When BiAl2Te4 (I4/m) is calculated with r²SCAN+rVV10, the avg. Bader vol. (Bi) is 36.6 Å³, the avg. Bader vol. (Al) is 8.2 Å³ and the avg. Bader vol. (Te) is 44.6 Å³.

We ran r²SCAN+rVV10 on Ca4Pt (Cmce) and found that its calcium 3d density of states at the Fermi energy per eV per calcium atom is 0.44 and its platinum 5d density of states at the Fermi energy per eV per platinum atom is 0.038.

We ran r²SCAN+U on monoclinic Li4Mn3V(PO4)4 (Pm) and found that its avg. Bader charge (Li) is 0.91 e, its avg. Bader charge (Mn) is 1.60 e, its avg. Bader charge (V) is 1.58 e, its avg. Bader charge (P) is 3.86 e and its avg. Bader charge (O) is -1.59 e.

We ran r²SCAN on orthorhombic Y2PO (Pmmn) and found that its density of states at the Fermi level is 0.30 per eV per atom.